First-principles data

La2Pd2Ag3 in C2/m by r2SCAN meta-GGA => mean Bader basin volume V_Bader of La 22.3 Å^3, mean Bader basin volume V_Bader of Pd 22.8 Å^3, mean Bader basin volume V_Bader of Ag 21.5 Å^3
Ag₂TeO₅ in Cc by r2SCAN meta-GGA => mean Bader basin volume V_Bader of Ag 17.6 Å^3, mean Bader basin volume V_Bader of Te 8.7 Å^3, mean Bader basin volume V_Bader of O 12.9 Å^3
Mg₂Ir₅SnSi₂ in P4/mbm by r2SCAN meta-GGA => mean Bader basin volume V_Bader of Mg 5.5 Å^3, mean Bader basin volume V_Bader of Ir 22.3 Å^3, mean Bader basin volume V_Bader of Sn 15.2 Å^3, mean Bader basin volume V_Bader of Si 8.4 Å^3
C16H10N4 in C2 by r2SCAN+rVV10 => mean Bader basin volume V_Bader of C 9.6 Å^3, mean Bader basin volume V_Bader of H 5.9 Å^3, mean Bader basin volume V_Bader of N 16.2 Å^3